Calculated properties

| Compound | Space group | System | Theory | Calculated energy band gap [eV] | experiment |
|---|---|---|---|---|---|
| ordered ZnS0.25Te0.75 | R3m, no. 160 | - | evGW0@r2SCAN | 1.71 | - |
| C49 ZrSi2 | - | -1.5% uniaxial strain along [100] | DFT-LDA | 0.00 | unstrained ZrSi2 (Cmcm): band gap = 0 eV (metallic, no gap) |
| Hg2AgBSe3S | Pmn21, no. 31 | - | B3PW91 | 1.37 | - |
| calcium platinum oxide (Ca2PtO4) | Pbam, no. 55 | - | vdW-DF-cx | 0.94 | - |
| Y2PtAu intermetallic | P4/mmm, no. 123 | on the lattice of Ca2PtAu | HSE06 hybrid DFT | 0.00 | - |
| strontium bismuth sulfide (SrBi2S4) | R-3m, no. 166 | - | r2SCAN+rVV10+SOC | 0.71 | - |
| manganese zinc carbide (Mn3ZnC) | Pm-3m, no. 221 | - | r2SCAN meta-GGA | 0.00 | - |
| In3GaSbAs3 | R3m | - | DFT-LDA | 0.00 | - |